We ran LAK on r²SCAN geometries on a Zn atom (bonded to 4 O at 1.97 to 2.00 Å) in amorphous InGaZnO4 (defect-free, quenched sample 2) (remark: such values missed their lab check; a learned potential made the glass; the sign means little, as η is near 1) and found that its nuclear quadrupole coupling constant C_Q of ⁶⁷Zn is -9.2 MHz.

We ran r²SCAN with semicore states on a Zn atom (bonded to 4 O at 1.99 to 2.10 Å) in amorphous In-Zn oxide (In:Zn = 1:3) (defect-free, quenched sample 4) (remark: such values missed their lab check; a learned potential made the glass) and found that its nuclear quadrupole coupling constant C_Q of ⁶⁷Zn is 21.3 MHz.

When a Zn atom (bonded to 4 O; to 5 O without the defect; 2.38 Å from the defect) at an O vacancy holding one H (charge +1; as H on metal; the missing O was bonded to 2 In and 2 Zn; nearest metals Zn at 2.0 Å, In at 2.3 Å, Zn at 2.4 Å, In at 2.5 Å and Zn at 2.9 Å) in amorphous multicomponent oxide with In, Ga and Zn cations in a mole ratio of 5:1:6 is calculated with LAK on r²SCAN geometries (remark: such values missed their lab check; a learned potential made the glass), the nuclear quadrupole coupling constant C_Q of ⁶⁷Zn is 48.3 MHz.

When a Zn atom (bonded to 4 O; 2.46 Å from the defect) at interstitial H (charge -1; as H on metal; nearest metals Ga at 1.5 Å, In at 2.3 Å, Zn at 2.5 Å, Zn at 2.5 Å and Zn at 3.1 Å) in amorphous multicomponent oxide with In, Ga and Zn cations in a mole ratio of 1:1:4 is calculated with HSE06 on r²SCAN geometries (remark: such values missed their lab check; a learned potential made the glass; usually not the lowest form at this charge; includes a lasting rearrangement of the glass), the nuclear quadrupole coupling constant C_Q of ⁶⁷Zn is 27.8 MHz.

When a Zn atom (bonded to 4 O; 3.95 Å from the defect) at an O vacancy holding one H (charge +1; as H on metal; the missing O was bonded to 2 In and 1 Ga; nearest metals Ga at 1.7 Å, In at 2.1 Å, In at 3.3 Å, In at 3.5 Å and Ga at 3.6 Å) in amorphous multicomponent oxide with In, Ga and Zn cations in a mole ratio of 2:3:1 is calculated with HSE06 on r²SCAN geometries (remark: such values missed their lab check; a learned potential made the glass), the nuclear quadrupole coupling constant C_Q of ⁶⁷Zn is -21.7 MHz.

When a Zn atom (neighbours O at 1.90, 1.96 and 2.00 Å; H at 1.64 Å; nearest metal Zn at 2.70 Å; 1.64 Å from the defect) at an O vacancy holding one H (charge -1; as H on metal; the missing O was bonded to 1 In, 1 Ga and 2 Zn; nearest metals In at 1.7 Å, In at 2.1 Å, Zn at 2.2 Å, Ga at 2.7 Å and Zn at 3.2 Å) in amorphous multicomponent oxide with In, Ga and Zn cations in a mole ratio of 1:1:2 is calculated with LAK on r²SCAN geometries (remark: such values missed their lab check; a learned potential made the glass; metals trap two of the electrons, and in HSE06 such forms are almost never as stable as charge +1; includes a lasting rearrangement of the glass), the nuclear quadrupole coupling constant C_Q of ⁶⁷Zn is -17.3 MHz and the quadrupolar asymmetry is 0.86.